First-principles data

Crystal & Space group & Case & Method & Remark & Result \\
\hline
YPdSi & Pmmn, No. 59 & r2SCAN structure, axes a < c < b & HSE06 + Boltzmann transport with a constant mean free path & the same calculation in r2SCAN missed its lab check; a component's sign depends on the scattering that is assumed; so anisotropic that a polycrystal's value can lie far from the mean & 295 K ordinary Hall coeff. (low field, B along a, − for electrons, + for holes) -0.135 ×10⁻¹⁰ m³/C; ordinary Hall coefficient for B ∥ b and ωcτ ≪ 1 at 295 K (RH < 0 for electrons) 8.83 ×10⁻¹⁰ m³/C; weak-field ordinary Hall constant at 295 K for a c-axis field (positive if hole-like) 4.00 ×10⁻¹⁰ m³/C; directional mean of the ordinary Hall coefficient for ωcτ ≪ 1 at 295 K (RH < 0 for electrons) 4.23 ×10⁻¹⁰ m³/C \\
K & Cmcm & r2SCAN structure, axes a < b < c & r2SCAN + Boltzmann transport with a constant mean free path & this method missed its lab check; in the main functional it relaxed into a higher symmetry & 295 K ordinary Hall coeff. (low field, B along a, − for electrons, + for holes) -4.89 ×10⁻¹⁰ m³/C; ordinary Hall coefficient for B ∥ b and ωcτ ≪ 1 at 295 K (RH < 0 for electrons) -4.86 ×10⁻¹⁰ m³/C; weak-field ordinary Hall constant at 295 K for a c-axis field (positive if hole-like) -4.78 ×10⁻¹⁰ m³/C; directional mean of the ordinary Hall coefficient for ωcτ ≪ 1 at 295 K (RH < 0 for electrons) -4.84 ×10⁻¹⁰ m³/C \\
Hf3Cu4Ge2 & P-62m & r2SCAN structure & r2SCAN + Boltzmann transport with a constant relaxation time & this method missed its lab check on Hall coefficients for a constant mean free path & 295 K ordinary Hall coeff. (low field, B along a, − for electrons, + for holes) -3.32 ×10⁻¹⁰ m³/C; weak-field ordinary Hall constant at 295 K for a c-axis field (positive if hole-like) 2.51 ×10⁻¹⁰ m³/C; directional mean of the ordinary Hall coefficient for ωcτ ≪ 1 at 295 K (RH < 0 for electrons) -1.38 ×10⁻¹⁰ m³/C \\
Y2ReC2 & Pnma & r2SCAN structure, axes b < a < c & r2SCAN + Boltzmann transport with a constant relaxation time & this method missed its lab check on Hall coefficients for a constant mean free path; the mean Hall coefficient's sign depends on the scattering that is assumed & 295 K ordinary Hall coeff. (low field, B along a, − for electrons, + for holes) -9.02 ×10⁻¹⁰ m³/C; ordinary Hall coefficient for B ∥ b and ωcτ ≪ 1 at 295 K (RH < 0 for electrons) 11.3 ×10⁻¹⁰ m³/C; weak-field ordinary Hall constant at 295 K for a c-axis field (positive if hole-like) -9.57 ×10⁻¹⁰ m³/C; directional mean of the ordinary Hall coefficient for ωcτ ≪ 1 at 295 K (RH < 0 for electrons) -2.43 ×10⁻¹⁰ m³/C \\
La4C2Cl5 & Immm, No. 71 & r2SCAN structure, axes a < b < c & r2SCAN + spin-orbit coupling + Boltzmann transport with a constant mean free path & the same calculation in r2SCAN missed its lab check; without dispersion, so weakly bound layers or chains may lie too far apart; a component's sign depends on the scattering that is assumed; may not be converged; so anisotropic that a polycrystal's value can lie far from the mean; numerically unsure, as it hardly conducts in one direction & 295 K ordinary Hall coeff. (low field, B along a, − for electrons, + for holes) 56.0 ×10⁻¹⁰ m³/C; ordinary Hall coefficient for B ∥ b and ωcτ ≪ 1 at 295 K (RH < 0 for electrons) -44.9 ×10⁻¹⁰ m³/C; weak-field ordinary Hall constant at 295 K for a c-axis field (positive if hole-like) -11.7 ×10⁻¹⁰ m³/C; directional mean of the ordinary Hall coefficient for ωcτ ≪ 1 at 295 K (RH < 0 for electrons) -0.198 ×10⁻¹⁰ m³/C \\
Heusler Au2ZrIn & Fm-3m, No. 225 & - & RPBE + Boltzmann transport with electron-phonon scattering & the same calculation in r2SCAN missed its lab check on Hall coefficients for a constant mean free path & weak-field ordinary Hall coefficient at 295 K -4.84 ×10⁻¹⁰ m³/C; Hall mobility limited by electron-phonon scattering at T = 295 K 20 cm²/(V s) \\
Rh2B & Pnma, No. 62 & r2SCAN structure, axes b < a < c & LAK + Boltzmann transport with a constant relaxation time & the same calculation in r2SCAN missed its lab check on Hall coefficients for a constant mean free path; a component's sign depends on the scattering that is assumed & 295 K ordinary Hall coeff. (low field, B along a, − for electrons, + for holes) -1.04 ×10⁻¹⁰ m³/C; ordinary Hall coefficient for B ∥ b and ωcτ ≪ 1 at 295 K (RH < 0 for electrons) -2.69 ×10⁻¹⁰ m³/C; weak-field ordinary Hall constant at 295 K for a c-axis field (positive if hole-like) 1.45 ×10⁻¹⁰ m³/C; directional mean of the ordinary Hall coefficient for ωcτ ≪ 1 at 295 K (RH < 0 for electrons) -0.760 ×10⁻¹⁰ m³/C \\
PbPt2O4 & P-1, No. 2 & r2SCAN structure, axes a < b < c & PBEsol + Boltzmann transport with a constant mean free path & the same calculation in r2SCAN missed its lab check; so anisotropic that a polycrystal's value can lie far from the mean & directional mean of the ordinary Hall coefficient for ωcτ ≪ 1 at 295 K (RH < 0 for electrons) 2.30 ×10⁻¹⁰ m³/C \\
Cd3In & Pm-3m, No. 221 & r2SCAN structure & r2SCAN + Boltzmann transport with a constant relaxation time & this method missed its lab check on Hall coefficients for a constant mean free path; the lattice has imaginary phonons at 295 K in one or more functionals & weak-field ordinary Hall coefficient at 295 K -0.643 ×10⁻¹⁰ m³/C \\
shandite-type Rh3In2S2 & - & r2SCAN structure & PBEsol + Boltzmann transport with a constant mean free path & the same calculation in r2SCAN missed its lab check & 295 K ordinary Hall coeff. (low field, B along a, − for electrons, + for holes) 4.20 ×10⁻¹⁰ m³/C; weak-field ordinary Hall constant at 295 K for a c-axis field (positive if hole-like) 6.42 ×10⁻¹⁰ m³/C; directional mean of the ordinary Hall coefficient for ωcτ ≪ 1 at 295 K (RH < 0 for electrons) 4.94 ×10⁻¹⁰ m³/C \\
Zr5InPb3 & P6_3/mcm, No. 193 & r2SCAN structure & PBEsol + Boltzmann transport with a constant mean free path & the same calculation in r2SCAN missed its lab check; so anisotropic that a polycrystal's value can lie far from the mean & 295 K ordinary Hall coeff. (low field, B along a, − for electrons, + for holes) -2.41 ×10⁻¹⁰ m³/C; weak-field ordinary Hall constant at 295 K for a c-axis field (positive if hole-like) -0.209 ×10⁻¹⁰ m³/C; directional mean of the ordinary Hall coefficient for ωcτ ≪ 1 at 295 K (RH < 0 for electrons) -1.68 ×10⁻¹⁰ m³/C \\
Ti3Rh2In3 & P-62m, No. 189 & r2SCAN structure & PBEsol + Boltzmann transport with a constant mean free path & the same calculation in r2SCAN missed its lab check; a component's sign depends on the scattering that is assumed; so anisotropic that a polycrystal's value can lie far from the mean & 295 K ordinary Hall coeff. (low field, B along a, − for electrons, + for holes) -2.08 ×10⁻¹⁰ m³/C; weak-field ordinary Hall constant at 295 K for a c-axis field (positive if hole-like) -20.7 ×10⁻¹⁰ m³/C; directional mean of the ordinary Hall coefficient for ωcτ ≪ 1 at 295 K (RH < 0 for electrons) -8.28 ×10⁻¹⁰ m³/C \\
CuAu-type MgIn & - & r2SCAN structure & r2SCAN + Boltzmann transport with a constant relaxation time & this method missed its lab check on Hall coefficients for a constant mean free path; the mean Hall coefficient's sign depends on the scattering that is assumed & 295 K ordinary Hall coeff. (low field, B along a, − for electrons, + for holes) -0.165 ×10⁻¹⁰ m³/C; weak-field ordinary Hall constant at 295 K for a c-axis field (positive if hole-like) 0.015 ×10⁻¹⁰ m³/C; directional mean of the ordinary Hall coefficient for ωcτ ≪ 1 at 295 K (RH < 0 for electrons) -0.105 ×10⁻¹⁰ m³/C \\
Li4RhH5 & I4/mmm, No. 139 & r2SCAN structure & LAK + Boltzmann transport with a constant relaxation time & the same calculation in r2SCAN missed its lab check on Hall coefficients for a constant mean free path & 295 K ordinary Hall coeff. (low field, B along a, − for electrons, + for holes) -0.499 ×10⁻¹⁰ m³/C; weak-field ordinary Hall constant at 295 K for a c-axis field (positive if hole-like) -5.24 ×10⁻¹⁰ m³/C; directional mean of the ordinary Hall coefficient for ωcτ ≪ 1 at 295 K (RH < 0 for electrons) -2.08 ×10⁻¹⁰ m³/C \\
Ca3Al2Ge2 & Immm & r2SCAN structure, axes a < b < c & HSE06 + Boltzmann transport with a constant relaxation time & the same calculation in r2SCAN missed its lab check on Hall coefficients for a constant mean free path; a component's sign depends on the scattering that is assumed; so anisotropic that a polycrystal's value can lie far from the mean & 295 K ordinary Hall coeff. (low field, B along a, − for electrons, + for holes) 2.10 ×10⁻¹⁰ m³/C; ordinary Hall coefficient for B ∥ b and ωcτ ≪ 1 at 295 K (RH < 0 for electrons) -0.865 ×10⁻¹⁰ m³/C; weak-field ordinary Hall constant at 295 K for a c-axis field (positive if hole-like) 4.38 ×10⁻¹⁰ m³/C; directional mean of the ordinary Hall coefficient for ωcτ ≪ 1 at 295 K (RH < 0 for electrons) 1.87 ×10⁻¹⁰ m³/C \\
Y3WB7 & Cmcm & r2SCAN structure, axes a < c < b & r2SCAN + Boltzmann transport with a constant relaxation time & this method missed its lab check on Hall coefficients for a constant mean free path & 295 K ordinary Hall coeff. (low field, B along a, − for electrons, + for holes) -35.3 ×10⁻¹⁰ m³/C; ordinary Hall coefficient for B ∥ b and ωcτ ≪ 1 at 295 K (RH < 0 for electrons) -67.7 ×10⁻¹⁰ m³/C; weak-field ordinary Hall constant at 295 K for a c-axis field (positive if hole-like) -1.67 ×10⁻¹⁰ m³/C; directional mean of the ordinary Hall coefficient for ωcτ ≪ 1 at 295 K (RH < 0 for electrons) -34.9 ×10⁻¹⁰ m³/C \\
ZrRhSn & P-62c, No. 190 & r2SCAN structure & r2SCAN + spin-orbit coupling + Boltzmann transport with a constant mean free path & the same calculation in r2SCAN missed its lab check; so anisotropic that a polycrystal's value can lie far from the mean & 295 K ordinary Hall coeff. (low field, B along a, − for electrons, + for holes) -9.02 ×10⁻¹⁰ m³/C; weak-field ordinary Hall constant at 295 K for a c-axis field (positive if hole-like) -18.8 ×10⁻¹⁰ m³/C; directional mean of the ordinary Hall coefficient for ωcτ ≪ 1 at 295 K (RH < 0 for electrons) -12.3 ×10⁻¹⁰ m³/C \\
YRu2P2 & I4/mmm, No. 139 & r2SCAN structure & r2SCAN + Boltzmann transport with a constant mean free path & this method missed its lab check & 295 K ordinary Hall coeff. (low field, B along a, − for electrons, + for holes) 4.99 ×10⁻¹⁰ m³/C; weak-field ordinary Hall constant at 295 K for a c-axis field (positive if hole-like) 2.78 ×10⁻¹⁰ m³/C; directional mean of the ordinary Hall coefficient for ωcτ ≪ 1 at 295 K (RH < 0 for electrons) 4.25 ×10⁻¹⁰ m³/C \\
Au2HfAl & Fm-3m, No. 225 & r2SCAN structure & r2SCAN + spin-orbit coupling + Boltzmann transport with a constant mean free path & the same calculation in r2SCAN missed its lab check; the lattice has imaginary phonons at 295 K in one or more functionals & weak-field ordinary Hall coefficient at 295 K -3.76 ×10⁻¹⁰ m³/C \\
Nb5GaSn2 & I4/mcm, No. 140 & r2SCAN structure & PBEsol + Boltzmann transport with a constant relaxation time & the same calculation in r2SCAN missed its lab check on Hall coefficients for a constant mean free path & 295 K ordinary Hall coeff. (low field, B along a, − for electrons, + for holes) 1.61 ×10⁻¹⁰ m³/C; weak-field ordinary Hall constant at 295 K for a c-axis field (positive if hole-like) -17.9 ×10⁻¹⁰ m³/C; directional mean of the ordinary Hall coefficient for ωcτ ≪ 1 at 295 K (RH < 0 for electrons) -4.89 ×10⁻¹⁰ m³/C \\
Li2MgTl & Fm-3m, No. 225 & r2SCAN structure & r2SCAN + Boltzmann transport with a constant relaxation time & this method missed its lab check on Hall coefficients for a constant mean free path & weak-field ordinary Hall coefficient at 295 K 0.775 ×10⁻¹⁰ m³/C \\
MAX-phase Ti2GeC & - & r2SCAN structure & HSE06 + Boltzmann transport with a constant mean free path & the same calculation in r2SCAN missed its lab check; a component's sign depends on the scattering that is assumed & 295 K ordinary Hall coeff. (low field, B along a, − for electrons, + for holes) -1.66 ×10⁻¹⁰ m³/C; weak-field ordinary Hall constant at 295 K for a c-axis field (positive if hole-like) -1.88 ×10⁻¹⁰ m³/C; directional mean of the ordinary Hall coefficient for ωcτ ≪ 1 at 295 K (RH < 0 for electrons) -1.73 ×10⁻¹⁰ m³/C \\
LuAu2 & I4/mmm & r2SCAN structure & HSE06 + Boltzmann transport with a constant mean free path & the same calculation in r2SCAN missed its lab check & 295 K ordinary Hall coeff. (low field, B along a, − for electrons, + for holes) -1.85 ×10⁻¹⁰ m³/C; weak-field ordinary Hall constant at 295 K for a c-axis field (positive if hole-like) 3.35 ×10⁻¹⁰ m³/C; directional mean of the ordinary Hall coefficient for ωcτ ≪ 1 at 295 K (RH < 0 for electrons) -0.118 ×10⁻¹⁰ m³/C \\
BaIr2B2 & I4/mmm, No. 139 & r2SCAN structure & r2SCAN + spin-orbit coupling + Boltzmann transport with a constant mean free path & the same calculation in r2SCAN missed its lab check & 295 K ordinary Hall coeff. (low field, B along a, − for electrons, + for holes) -9.01 ×10⁻¹⁰ m³/C; weak-field ordinary Hall constant at 295 K for a c-axis field (positive if hole-like) 13.6 ×10⁻¹⁰ m³/C; directional mean of the ordinary Hall coefficient for ωcτ ≪ 1 at 295 K (RH < 0 for electrons) -1.49 ×10⁻¹⁰ m³/C \\
Ca5Au4 & P2_1/c, No. 14 & r2SCAN structure, axes c < a < b & LAK + Boltzmann transport with a constant relaxation time & the same calculation in r2SCAN missed its lab check on Hall coefficients for a constant mean free path & directional mean of the ordinary Hall coefficient for ωcτ ≪ 1 at 295 K (RH < 0 for electrons) -3.15 ×10⁻¹⁰ m³/C \\
YPb3 & Pm-3m, No. 221 & r2SCAN structure & r2SCAN + Boltzmann transport with a constant mean free path & this method missed its lab check & weak-field ordinary Hall coefficient at 295 K 1.77 ×10⁻¹⁰ m³/C \\
CaPdPb & P-62m, No. 189 & r2SCAN structure & r2SCAN + spin-orbit coupling + Boltzmann transport with a constant relaxation time & the same calculation in r2SCAN missed its lab check on Hall coefficients for a constant mean free path & 295 K ordinary Hall coeff. (low field, B along a, − for electrons, + for holes) 5.60 ×10⁻¹⁰ m³/C; weak-field ordinary Hall constant at 295 K for a c-axis field (positive if hole-like) 11.4 ×10⁻¹⁰ m³/C; directional mean of the ordinary Hall coefficient for ωcτ ≪ 1 at 295 K (RH < 0 for electrons) 7.52 ×10⁻¹⁰ m³/C \\
In5Bi3 & I4/mcm & r2SCAN structure & r2SCAN + Boltzmann transport with a constant relaxation time & this method missed its lab check on Hall coefficients for a constant mean free path; without dispersion, so weakly bound layers or chains may lie too far apart; a component's sign depends on the scattering that is assumed; may not be converged & 295 K ordinary Hall coeff. (low field, B along a, − for electrons, + for holes) -4.31 ×10⁻¹⁰ m³/C; weak-field ordinary Hall constant at 295 K for a c-axis field (positive if hole-like) 0.542 ×10⁻¹⁰ m³/C; directional mean of the ordinary Hall coefficient for ωcτ ≪ 1 at 295 K (RH < 0 for electrons) -2.69 ×10⁻¹⁰ m³/C \\
AlB2-type zirconium diboride & - & r2SCAN structure & PBEsol + Boltzmann transport with a constant mean free path & the same calculation in r2SCAN missed its lab check & 295 K ordinary Hall coeff. (low field, B along a, − for electrons, + for holes) -20.0 ×10⁻¹⁰ m³/C; weak-field ordinary Hall constant at 295 K for a c-axis field (positive if hole-like) -12.9 ×10⁻¹⁰ m³/C; directional mean of the ordinary Hall coefficient for ωcτ ≪ 1 at 295 K (RH < 0 for electrons) -17.6 ×10⁻¹⁰ m³/C \\
BaAu2 & P6/mmm, No. 191 & r2SCAN structure & HSE06 + Boltzmann transport with a constant mean free path & the same calculation in r2SCAN missed its lab check & 295 K ordinary Hall coeff. (low field, B along a, − for electrons, + for holes) -8.47 ×10⁻¹⁰ m³/C; weak-field ordinary Hall constant at 295 K for a c-axis field (positive if hole-like) -4.52 ×10⁻¹⁰ m³/C; directional mean of the ordinary Hall coefficient for ωcτ ≪ 1 at 295 K (RH < 0 for electrons) -7.16 ×10⁻¹⁰ m³/C \\
NbRh & P4/mmm & r2SCAN structure & r2SCAN + Boltzmann transport with a constant mean free path & this method missed its lab check; the lattice has imaginary phonons at 295 K in one or more functionals & 295 K ordinary Hall coeff. (low field, B along a, − for electrons, + for holes) 0.843 ×10⁻¹⁰ m³/C; weak-field ordinary Hall constant at 295 K for a c-axis field (positive if hole-like) 0.501 ×10⁻¹⁰ m³/C; directional mean of the ordinary Hall coefficient for ωcτ ≪ 1 at 295 K (RH < 0 for electrons) 0.729 ×10⁻¹⁰ m³/C \\
W2N & I41/amd & r2SCAN structure & PBEsol + Boltzmann transport with a constant mean free path & the same calculation in r2SCAN missed its lab check; the lattice has imaginary phonons at 295 K in one or more functionals & 295 K ordinary Hall coeff. (low field, B along a, − for electrons, + for holes) -2.25 ×10⁻¹⁰ m³/C; weak-field ordinary Hall constant at 295 K for a c-axis field (positive if hole-like) -1.42 ×10⁻¹⁰ m³/C; directional mean of the ordinary Hall coefficient for ωcτ ≪ 1 at 295 K (RH < 0 for electrons) -1.97 ×10⁻¹⁰ m³/C \\